{"compound": "Ni7Al3", "space_group": "C2/m", "system": "neutral aluminum-on-nickel antisite (AlNi) (site 2 of 4), Ni-rich environment, 30 atoms per supercell", "method": "HSE06", "remark": "doubtful: it includes the strain energy of another functional's geometry", "E_form [eV]": 1.27}
{"compound": "Sc5SnBi4(100) surface", "space_group": "I4/m", "system": "9.4 Å slab", "method": "vdW-DF3-opt2", "mean density of states in a window of roughly ±0.2 eV centred on EF [states/eV per atom]": 0.505}
{"compound": "YPtAg2", "space_group": "I4/mmm", "system": "copper atom occupying a silver lattice site (CuAg), 1/18 substitution", "method": "r²SCAN", "lattice parameter along the a axis [Å]": 4.050, "unit cell dimension c [Å]": 9.123, "average bond length at the dopant site (12 nearest neighbors) [Å]": 2.946, "volume change per atom [%]": -0.713}
{"compound": "Co3Si", "space_group": "Fm-3m", "system": "neutral silicon vacancy (VSi), Co-rich environment, 32 atoms per supercell", "method": "GGA-PBEsol", "E_form [eV]": 1.75}
{"compound": "La3Pt2Ge4(010) surface", "space_group": "C2/m", "system": "4.3 Å slab", "method": "r²SCAN", "γ_surf [J m⁻²]": 1.18}
{"compound": "BaAsF", "space_group": "Cmcm", "system": "(001) surface, 8.7 Å film", "method": "r²SCAN", "mean distance to the closest neighbouring atom [Å]": 2.498, "extent of the slab's atomic coordinates along the surface normal [Å]": 6.568, "shortest nearest-neighbor distance [Å]": 2.346}
{"compound": "ordered Cs1.5KLi0.5Bi", "space_group": "R-3m", "method": "TPSS", "volume per atom [A^3/atom]": 45.2}
{"compound": "NdZnAsO", "space_group": "P4/nmm", "method": "PET-OMat-S (machine-learned potential)", "volume per atom [A^3/atom]": 18.7}
{"compound": "Ga8PGeAs5Sb", "space_group": "P1", "system": "distant pair", "method": "PBEsol+D3(BJ)", "theoretical energy gap between occupied and unoccupied states [eV]": 0.000}
{"compound": "K2H4CdCr2O10", "space_group": "P-1", "method": "GGA-PBEsol", "isotropic shear modulus μ (Hill approximation) [GPa]": 16.75, "E_VRH [GPa]": 43.63, "Poisson's ratio from the Hill-averaged bulk and shear moduli": 0.303}
{"compound": "kermesite (Sb2OS2)", "space_group": "P-1", "method": "r2SCAN+D3(BJ)", "formation enthalpy [eV atom⁻¹]": -0.76}
{"compound": "YNiSn", "space_group": "P-62m", "system": "(10-10) surface, 6.2 Å film", "method": "r²SCAN", "mean distance to the closest neighbouring atom [Å]": 2.696, "extent of the slab's atomic coordinates along the surface normal [Å]": 4.889, "shortest nearest-neighbor distance [Å]": 2.590}
{"compound": "MgPbSSe(11-20) surface", "space_group": "P-6m2", "system": "10.0 Å slab", "method": "GGA-PBEsol", "ionization energy [eV]": 5.07}
{"compound": "AuAgCuIn(11-20) surface", "space_group": "P3m1", "system": "4.5 Å slab", "method": "r²SCAN", "work function φ [eV]": 4.63}
{"compound": "Cs2AuBr7(100) surface", "space_group": "I4/mmm", "system": "15.9 Å slab", "method": "HSE06", "ionization energy [eV]": 7.00}
{"compound": "ordered ScAs0.5Sb0.5", "space_group": "P6_3/mmc", "system": "bismuth atom occupying an antimony lattice site (BiSb), 1/8 substitution", "method": "HSE06", "remark": "doubtful: it includes the strain energy of another functional's geometry", "substitution energy E_sub [eV]": 0.58}
{"compound": "CuO", "space_group": "I4/m", "system": "neutral H interstitial, 32-atom cell, O-rich", "method": "GGA-PBEsol", "E_form [eV]": -0.13}
{"compound": "K2RuCl4Br2", "space_group": "I4/mmm", "method": "r²SCAN", "volume per atom [A^3/atom]": 27.6}
{"compound": "Hf6NO", "space_group": "R-3", "method": "GGA-PBEsol", "remark": "without LO-TO splitting", "ω_max(Γ) [cm-1]": 542}
{"compound": "MnFe4PtNi4", "space_group": "P4mm", "method": "GGA-PBEsol", "mean density of states in a window of roughly ±0.2 eV centred on EF [states/eV per atom]": 0.835, "spin polarisation of the electronic states near the Fermi level [%]": -7.90, "isotropic shear modulus μ (Hill approximation) [GPa]": 109.1, "E_VRH [GPa]": 277.4, "elastic stiffness constant C11 [GPa]": 394.8, "elastic stiffness constant C12 [GPa]": 50.24}
{"compound": "LaCuS2(100) surface", "space_group": "Pnma", "system": "21.5 Å slab", "method": "HLE16", "ionization energy [eV]": 6.79}
{"compound": "Ca2Au6Sb(10-10) surface", "space_group": "P-3m1", "system": "16.5 Å slab", "method": "r2SCAN+rVV10", "remark": "doubtful: it includes the strain energy of another functional's geometry", "γ_surf [J m⁻²]": 1.08}
{"compound": "Cr23C6", "space_group": "Fm-3m", "system": "silicon atom occupying a carbon lattice site (SiC), 1/6 substitution", "method": "GGA-PBEsol", "mean density of states in a window of roughly ±0.4 eV centred on EF [states/eV per atom]": 0.891}
{"compound": "InCdBr3", "space_group": "Pnma", "system": "tellurium atom occupying a bromine lattice site (TeBr) (2-fold site), 1/24 substitution", "method": "LDA", "remark": "doubtful: it includes the strain energy of another functional's geometry", "substitution energy E_sub [eV]": 2.23}